| Formula | Space group | Case | Theory | Remark | Result |
|---|---|---|---|---|---|
| pyrochlore Y2Hf2O7 | Fd-3m, no. 227 | - | r²SCAN | - | calculated least direct gap 3.76 eV |
| Ca5Al6V4O24 | I4122 | - | HSE | without LO-TO splitting | top optical phonon 981 cm-1 |
| Mg4Fe8SiO4(SO4)7F8 | P1, no. 1 | - | r²SCAN+U | - | volume 12.0 Å³/atom |
| Sc3ThZrCN4 | Cm, no. 8 | - | r²SCAN | - | density 6.64 g/cm³; energy above competing phases 145 meV/atom; cohesive energy 6.76 eV/atom; states at Fermi level 0.16 per eV per atom |
| Pt3Te | I4/mmm, no. 139 | (001) face | r²SCAN+D4 | - | work function 3.86 eV |
| ScAl3O6 | R3 | - | HSE | - | calculated least direct gap 7.21 eV |
| CsBa7Zr8O24 | Pm-3m, no. 221 | - | r²SCAN | - | net moment 0.00 μB/atom |
| Sr2ZnTiO5 | Ima2, no. 46 | - | HSE | - | calculated least direct gap 3.37 eV |
| SrMn15TeS15 | Cm | - | HSE | - | energy of formation -1.17 eV/atom |
| Ac2O2Te | P-3m1, no. 164 | - | r²SCAN | - | energy of formation -3.17 eV/atom |
| K3InAs2 | Ibam | - | r²SCAN+rVV10 | - | volume 32.9 Å³/atom |
| Ba7ZnNb16O48 | Pm, no. 6 | - | r²SCANh | - | calculated band gap 3.58 eV |
| GdPaO4 | I41/amd | - | HSE | - | volume 13.0 Å³/atom |
| Mg18Ni8ZnGaSb8Te12 | Pm, no. 6 | (001) face | RPBE | - | adsorption energy of H by RPBE -0.21 eV |
| Cd3GaS4Cl | I-4, no. 82 | (001) face | band alignment in G0W0 (on r²SCAN's bands) | - | ionisation energy by G0W0 at the most stable face 9.43 eV; electron affinity by G0W0 6.60 eV |
| PrLuO3 perovskite | - | - | r²SCAN+rVV10 | - | energy of formation -3.78 eV/atom |
| Mg2Ti3N2 | P63/mmc, no. 194 | - | r²SCAN | - | density 3.72 g/cm³; energy above competing phases 99 meV/atom; cohesive energy 4.96 eV/atom; states at Fermi level 0.48 per eV per atom |
| Cd6Si2As5Cl5 | C2 | - | r²SCAN+rVV10 | - | bulk modulus 41 GPa |
| Nb4FeGa | P4/mcc, no. 124 | (112) face | r²SCAN | - | surface energy 2.37 J/m2 |
| ordered GaSe0.25S0.75 | P63/mmc, no. 194 | - | r²SCAN | - | net moment 0.00 μB/atom |
| ScHfW3C5 | Pmn21, no. 31 | - | r²SCAN | - | volume 11.0 Å³/atom |
| Mg2RhV3O8 | R-3m | - | r²SCAN | - | bulk modulus 183 GPa |
| Na2Hf3N4 | R-3m | - | GGA-PBEsol | - | energy of formation -1.40 eV/atom |
| FeCo5Al4 | P4/mmm, no. 123 | - | r²SCAN | - | net moment 0.56 μB/atom |